At the r2SCAN+rVV10 shifted to the HSE06 gap level, C6H8N6O4 (No. 2) shows an energy at which direct absorption first reaches 1 per micrometre of 4.28 eV, a calculated onset energy in excess of the band gap Eg of 0.04 eV, an energy at which direct absorption first reaches 10 per micrometre of 4.31 eV, a direct optical absorption coefficient α at λ = 589 nm of 0.00 per μm and a maximum theoretical PV efficiency for a 0.5-micrometer-thick absorber (direct absorption only) of 0.0 %.
According to r2SCAN shifted to the HSE06 gap, LiSr3NbO6 (lithium strontium niobium oxide) (No. 167) has an energy at which direct absorption first reaches 1 per micrometre of 5.08 eV, a calculated onset energy in excess of the band gap Eg of 0.19 eV, an energy at which direct absorption first reaches 10 per micrometre of 5.30 eV, a direct optical absorption coefficient α at λ = 589 nm of 0.00 per μm and a maximum theoretical PV efficiency for a 0.5-micrometer-thick absorber (direct absorption only) of 0.0 %.